ZnHgSeTe in P3m1 by MACE-MPA-0 (machine-learned potential) => GH 14.79 GPa, VRH Young's modulus 39.64 GPa, elastic tensor component C11 60.71 GPa, elastic tensor component C12 34.80 GPa, elastic tensor component C13 26.80 GPa, elastic tensor component C33 74.46 GPa
YRe2SiC in #63, under uniaxial strain of -1.5% in the [100] direction by PBEsol => longest C–neighbour distance in the first coordination sphere 1.932 Å, average strain perpendicular to the loading direction 0.505 %